DFT results

HSE06+SOC predicts that p-type conduction in KBaPO4 (potassium barium orthophosphate) (Pnma, orthorhombic) (remark: The holes are so heavy that they may hop rather than move in bands, which the calculation assumes) has a Seebeck coefficient at 600 K (doping 1e+18 per cm³) of 828 μV/K, a Seebeck coefficient at 600 K (doping 1e+19 per cm³) of 630 μV/K, a Seebeck coefficient at 600 K (doping 1e+20 per cm³) of 432 μV/K and a Seebeck coefficient at 600 K (doping 1e+21 per cm³) of 233 μV/K. r2SCAN+SOC gives p-type conduction in monoclinic bismuth scandium oxide a Seebeck coefficient at 600 K (doping 1e+18 per cm³) of 803 μV/K, a Seebeck coefficient at 600 K (doping 1e+19 per cm³) of 605 μV/K, a Seebeck coefficient at 600 K (doping 1e+20 per cm³) of 407 μV/K and a Seebeck coefficient at 600 K (doping 1e+21 per cm³) of 216 μV/K. r2SCAN+SOC gives free carriers (electrons) in RbBiF6 (rubidium hexafluorobismuthate) (R-3, rhombohedral) a Seebeck coefficient at 600 K (doping 1e+18 per cm³) of -609 μV/K, a Seebeck coefficient at 600 K (doping 1e+19 per cm³) of -412 μV/K, a Seebeck coefficient at 600 K (doping 1e+20 per cm³) of -221 μV/K and a Seebeck coefficient at 600 K (doping 1e+21 per cm³) of -71 μV/K. r2SCAN+SOC predicts that free carriers (electrons) in YB4 (yttrium tetraboride) (P4/mbm, tetragonal) (remark: The undoped crystal's own electrons and holes change the coefficient by 10 μV/K or more up to 10²¹ per cm³ at 300 K, up to 10²¹ at 600 K and up to 10²¹ at 900 K, and the second set's often at heavier doping and lower temperature too. Those values, of which some even have their sign reversed, hang on the overlap, and on giving electrons and holes the same relaxation time. r2SCAN can close a real gap. HSE06 gives these bands no gap) has a Seebeck coefficient at 600 K (doping 1e+18 per cm³) of 2 μV/K, a Seebeck coefficient at 600 K (doping 1e+19 per cm³) of 2 μV/K, a Seebeck coefficient at 600 K (doping 1e+20 per cm³) of 2 μV/K and a Seebeck coefficient at 600 K (doping 1e+21 per cm³) of -6 μV/K. HSE06 predicts that free carriers (electrons) in AuGePr (P63mc, hexagonal) has a Seebeck coefficient at 600 K (doping 1e+18 per cm³) of -13 μV/K, a Seebeck coefficient at 600 K (doping 1e+19 per cm³) of -14 μV/K, a Seebeck coefficient at 600 K (doping 1e+20 per cm³) of -16 μV/K and a Seebeck coefficient at 600 K (doping 1e+21 per cm³) of -31 μV/K. r2SCAN+SOC gives holes in Ba2YGaS5 (P-1) a Seebeck coefficient at 600 K (doping 1e+18 per cm³) of 627 μV/K, a Seebeck coefficient at 600 K (doping 1e+19 per cm³) of 430 μV/K, a Seebeck coefficient at 600 K (doping 1e+20 per cm³) of 240 μV/K and a Seebeck coefficient at 600 K (doping 1e+21 per cm³) of 93 μV/K. r2SCAN+SOC gives p-type conduction in AuBr (aurous bromide) (P42/ncm, tetragonal) a Seebeck coefficient at 600 K (doping 1e+18 per cm³) of 699 μV/K, a Seebeck coefficient at 600 K (doping 1e+19 per cm³) of 501 μV/K, a Seebeck coefficient at 600 K (doping 1e+20 per cm³) of 304 μV/K and a Seebeck coefficient at 600 K (doping 1e+21 per cm³) of 116 μV/K. r2SCAN+SOC gives holes in Ag3Ga(PO4)2 (C2/m) a Seebeck coefficient at 600 K (doping 1e+18 per cm³) of 792 μV/K, a Seebeck coefficient at 600 K (doping 1e+19 per cm³) of 594 μV/K, a Seebeck coefficient at 600 K (doping 1e+20 per cm³) of 395 μV/K and a Seebeck coefficient at 600 K (doping 1e+21 per cm³) of 194 μV/K. r2SCAN+SOC predicts that electrons in CaCu2O4 (Pmna) (remark: The undoped crystal's own electrons and holes change the coefficient by 10 μV/K or more up to 10¹⁸ per cm³ at 900 K, and the second set's often at heavier doping and lower temperature too. Those values hang on the gap, and on giving electrons and holes the same relaxation time. r2SCAN usually makes a gap too narrow. HSE06 gives these bands a gap of 2.52 eV) has a Seebeck coefficient at 600 K (doping 1e+18 per cm³) of -782 μV/K, a Seebeck coefficient at 600 K (doping 1e+19 per cm³) of -584 μV/K, a Seebeck coefficient at 600 K (doping 1e+20 per cm³) of -387 μV/K and a Seebeck coefficient at 600 K (doping 1e+21 per cm³) of -195 μV/K. HSE06+SOC predicts that p-type conduction in O6PtY2Zn (P21/c, monoclinic) has a Seebeck coefficient at 600 K (doping 1e+18 per cm³) of 712 μV/K, a Seebeck coefficient at 600 K (doping 1e+19 per cm³) of 513 μV/K, a Seebeck coefficient at 600 K (doping 1e+20 per cm³) of 318 μV/K and a Seebeck coefficient at 600 K (doping 1e+21 per cm³) of 135 μV/K. HSE06+SOC predicts that electrons in Rb2Si4O9 (P63/m) has a Seebeck coefficient at 600 K (doping 1e+18 per cm³) of -476 μV/K, a Seebeck coefficient at 600 K (doping 1e+19 per cm³) of -280 μV/K and a Seebeck coefficient at 600 K (doping 1e+20 per cm³) of -110 μV/K. r2SCAN+SOC predicts that electrons in BaZr(PO4)2 (P-3m1) has a Seebeck coefficient at 600 K (doping 1e+18 per cm³) of -594 μV/K, a Seebeck coefficient at 600 K (doping 1e+19 per cm³) of -397 μV/K, a Seebeck coefficient at 600 K (doping 1e+20 per cm³) of -208 μV/K and a Seebeck coefficient at 600 K (doping 1e+21 per cm³) of -64 μV/K. HSE06+SOC gives p-type conduction in Ca3F2Sn (Cmcm, orthorhombic) a Seebeck coefficient at 600 K (doping 1e+18 per cm³) of 676 μV/K, a Seebeck coefficient at 600 K (doping 1e+19 per cm³) of 478 μV/K, a Seebeck coefficient at 600 K (doping 1e+20 per cm³) of 283 μV/K and a Seebeck coefficient at 600 K (doping 1e+21 per cm³) of 108 μV/K. HSE06+SOC gives holes in HfNi3 (R-3m) a Seebeck coefficient at 600 K (doping 1e+18 per cm³) of -5 μV/K, a Seebeck coefficient at 600 K (doping 1e+19 per cm³) of -5 μV/K, a Seebeck coefficient at 600 K (doping 1e+20 per cm³) of -5 μV/K and a Seebeck coefficient at 600 K (doping 1e+21 per cm³) of 9 μV/K. HSE06+SOC gives free carriers (electrons) in Ba3WO6 (tribarium tungstate) (R-3, rhombohedral) a Seebeck coefficient at 600 K (doping 1e+18 per cm³) of -683 μV/K, a Seebeck coefficient at 600 K (doping 1e+19 per cm³) of -484 μV/K, a Seebeck coefficient at 600 K (doping 1e+20 per cm³) of -288 μV/K and a Seebeck coefficient at 600 K (doping 1e+21 per cm³) of -102 μV/K. r2SCAN+SOC predicts that holes in CdGeAsP (Cc) (remark: The undoped crystal's own electrons and holes change the coefficient by 10 μV/K or more up to 10¹⁸ per cm³ at 900 K, and the second set's often at heavier doping and lower temperature too. Those values hang on the gap, and on giving electrons and holes the same relaxation time. r2SCAN usually makes a gap too narrow. HSE06 gives these bands a gap of 1.06 eV) has a Seebeck coefficient at 600 K (doping 1e+18 per cm³) of 516 μV/K, a Seebeck coefficient at 600 K (doping 1e+19 per cm³) of 329 μV/K, a Seebeck coefficient at 600 K (doping 1e+20 per cm³) of 183 μV/K and a Seebeck coefficient at 600 K (doping 1e+21 per cm³) of 86 μV/K. HSE06+SOC gives electrons in CaZr4(PO4)6 (R-3) (remark: The electrons are so heavy that they may hop rather than move in bands, which the calculation assumes) a Seebeck coefficient at 600 K (doping 1e+18 per cm³) of -764 μV/K, a Seebeck coefficient at 600 K (doping 1e+19 per cm³) of -566 μV/K, a Seebeck coefficient at 600 K (doping 1e+20 per cm³) of -366 μV/K and a Seebeck coefficient at 600 K (doping 1e+21 per cm³) of -160 μV/K. r2SCAN+SOC gives p-type conduction in Ba2AlTaO6 (barium aluminum tantalate) (Fm-3m, cubic) a Seebeck coefficient at 600 K (doping 1e+18 per cm³) of 819 μV/K, a Seebeck coefficient at 600 K (doping 1e+19 per cm³) of 621 μV/K, a Seebeck coefficient at 600 K (doping 1e+20 per cm³) of 423 μV/K and a Seebeck coefficient at 600 K (doping 1e+21 per cm³) of 228 μV/K. HSE06+SOC predicts that p-type conduction in CuGaMg2Se4 (I-42m, tetragonal) has a Seebeck coefficient at 600 K (doping 1e+18 per cm³) of 680 μV/K, a Seebeck coefficient at 600 K (doping 1e+19 per cm³) of 483 μV/K, a Seebeck coefficient at 600 K (doping 1e+20 per cm³) of 293 μV/K and a Seebeck coefficient at 600 K (doping 1e+21 per cm³) of 139 μV/K. r2SCAN+SOC predicts that free carriers (electrons) in HoAl3(BO3)4 (holmium aluminium borate) (R32, rhombohedral) has a Seebeck coefficient at 600 K (doping 1e+18 per cm³) of -761 μV/K, a Seebeck coefficient at 600 K (doping 1e+19 per cm³) of -562 μV/K, a Seebeck coefficient at 600 K (doping 1e+20 per cm³) of -364 μV/K and a Seebeck coefficient at 600 K (doping 1e+21 per cm³) of -165 μV/K. r2SCAN+SOC predicts that p-type conduction in BaCaMgP2 (Cmc21, orthorhombic) (remark: The undoped crystal's own electrons and holes change the coefficient by 10 μV/K or more up to 10¹⁸ per cm³ at 900 K, and the second set's often at heavier doping and lower temperature too. Those values hang on the gap, and on giving electrons and holes the same relaxation time. r2SCAN usually makes a gap too narrow. HSE06 gives these bands a gap of 1.38 eV) has a Seebeck coefficient at 600 K (doping 1e+18 per cm³) of 559 μV/K, a Seebeck coefficient at 600 K (doping 1e+19 per cm³) of 363 μV/K, a Seebeck coefficient at 600 K (doping 1e+20 per cm³) of 185 μV/K and a Seebeck coefficient at 600 K (doping 1e+21 per cm³) of 67 μV/K. r2SCAN+SOC predicts that p-type conduction in AgSiY (P-62m, hexagonal) (remark: The undoped crystal's own electrons and holes change the coefficient by 10 μV/K or more up to 10²⁰ per cm³ at 300 K, up to 10²¹ at 600 K and up to 10²¹ at 900 K, and the second set's often at heavier doping and lower temperature too. Those values, of which some even have their sign reversed, hang on the overlap, and on giving electrons and holes the same relaxation time. r2SCAN can close a real gap. HSE06 gives these bands no gap) has a Seebeck coefficient at 600 K (doping 1e+18 per cm³) of -15 μV/K, a Seebeck coefficient at 600 K (doping 1e+19 per cm³) of -14 μV/K, a Seebeck coefficient at 600 K (doping 1e+20 per cm³) of -8 μV/K and a Seebeck coefficient at 600 K (doping 1e+21 per cm³) of 52 μV/K. r2SCAN+SOC gives free carriers (electrons) in AsMgPSi (I212121, orthorhombic) a Seebeck coefficient at 600 K (doping 1e+18 per cm³) of -471 μV/K, a Seebeck coefficient at 600 K (doping 1e+19 per cm³) of -280 μV/K and a Seebeck coefficient at 600 K (doping 1e+20 per cm³) of -137 μV/K. HSE06+SOC gives p-type conduction in Ag2Se2Sr (P-3m1, trigonal) a Seebeck coefficient at 600 K (doping 1e+18 per cm³) of 614 μV/K, a Seebeck coefficient at 600 K (doping 1e+19 per cm³) of 419 μV/K, a Seebeck coefficient at 600 K (doping 1e+20 per cm³) of 241 μV/K and a Seebeck coefficient at 600 K (doping 1e+21 per cm³) of 98 μV/K. r2SCAN+SOC gives holes in Na3CaMg3AlF14 (R-3m) (remark: The holes are so heavy that they may hop rather than move in bands, which the calculation assumes) a Seebeck coefficient at 600 K (doping 1e+18 per cm³) of 878 μV/K, a Seebeck coefficient at 600 K (doping 1e+19 per cm³) of 680 μV/K, a Seebeck coefficient at 600 K (doping 1e+20 per cm³) of 482 μV/K and a Seebeck coefficient at 600 K (doping 1e+21 per cm³) of 285 μV/K. HSE06+SOC gives p-type conduction in RbBrF6 (rubidium hexafluoridobromate(V)) (R-3m, rhombohedral) (remark: The holes are so heavy that they may hop rather than move in bands, which the calculation assumes) a Seebeck coefficient at 600 K (doping 1e+18 per cm³) of 818 μV/K, a Seebeck coefficient at 600 K (doping 1e+19 per cm³) of 620 μV/K, a Seebeck coefficient at 600 K (doping 1e+20 per cm³) of 421 μV/K and a Seebeck coefficient at 600 K (doping 1e+21 per cm³) of 222 μV/K. r2SCAN+SOC gives free carriers (electrons) in C2H18N8O8P2 (P-1, triclinic) a Seebeck coefficient at 600 K (doping 1e+18 per cm³) of -610 μV/K, a Seebeck coefficient at 600 K (doping 1e+19 per cm³) of -413 μV/K, a Seebeck coefficient at 600 K (doping 1e+20 per cm³) of -230 μV/K and a Seebeck coefficient at 600 K (doping 1e+21 per cm³) of -99 μV/K. r2SCAN+SOC predicts that holes in MgPtAu2O4 (P2/m) (remark: The undoped crystal's own electrons and holes change the coefficient by 10 μV/K or more up to 10¹⁹ per cm³ at 300 K, up to 10¹⁹ at 600 K and up to 10²⁰ at 900 K, and the second set's often at heavier doping and lower temperature too. Those values hang on the gap, and on giving electrons and holes the same relaxation time. r2SCAN usually makes a gap too narrow. HSE06 gives these bands a gap of 0.75 eV) has a Seebeck coefficient at 600 K (doping 1e+18 per cm³) of 38 μV/K, a Seebeck coefficient at 600 K (doping 1e+19 per cm³) of 80 μV/K, a Seebeck coefficient at 600 K (doping 1e+20 per cm³) of 132 μV/K and a Seebeck coefficient at 600 K (doping 1e+21 per cm³) of 62 μV/K. r2SCAN+SOC gives free carriers (electrons) in beta-mercury(II) chromate a Seebeck coefficient at 600 K (doping 1e+18 per cm³) of -688 μV/K, a Seebeck coefficient at 600 K (doping 1e+19 per cm³) of -490 μV/K, a Seebeck coefficient at 600 K (doping 1e+20 per cm³) of -294 μV/K and a Seebeck coefficient at 600 K (doping 1e+21 per cm³) of -124 μV/K. r2SCAN+SOC gives electrons in HfCoP (Pnma) (remark: The undoped crystal's own electrons and holes change the coefficient by 10 μV/K or more up to 10²⁰ per cm³ at 300 K, up to 10²¹ at 600 K and up to 10²¹ at 900 K, and the second set's often at heavier doping and lower temperature too. Those values hang on the overlap, and on giving electrons and holes the same relaxation time. r2SCAN can close a real gap. HSE06 gives these bands no gap) a Seebeck coefficient at 600 K (doping 1e+18 per cm³) of -34 μV/K, a Seebeck coefficient at 600 K (doping 1e+19 per cm³) of -35 μV/K, a Seebeck coefficient at 600 K (doping 1e+20 per cm³) of -42 μV/K and a Seebeck coefficient at 600 K (doping 1e+21 per cm³) of -59 μV/K. HSE06+SOC gives electrons in BaIn2(P2O7)2 (C2/c) a Seebeck coefficient at 600 K (doping 1e+18 per cm³) of -494 μV/K, a Seebeck coefficient at 600 K (doping 1e+19 per cm³) of -299 μV/K and a Seebeck coefficient at 600 K (doping 1e+20 per cm³) of -125 μV/K. r2SCAN+SOC predicts that p-type conduction in BiSb3Te6 (Cm, monoclinic) (remark: The undoped crystal's own electrons and holes change the coefficient by 10 μV/K or more up to 10¹⁸ per cm³ at 300 K, up to 10¹⁹ at 600 K and up to 10²⁰ at 900 K, and the second set's often at heavier doping and lower temperature too. Those values hang on the gap, and on giving electrons and holes the same relaxation time. r2SCAN usually makes a gap too narrow. HSE06 gives these bands a gap of 0.12 eV) has a Seebeck coefficient at 600 K (doping 1e+18 per cm³) of 56 μV/K, a Seebeck coefficient at 600 K (doping 1e+19 per cm³) of 134 μV/K, a Seebeck coefficient at 600 K (doping 1e+20 per cm³) of 176 μV/K and a Seebeck coefficient at 600 K (doping 1e+21 per cm³) of 46 μV/K.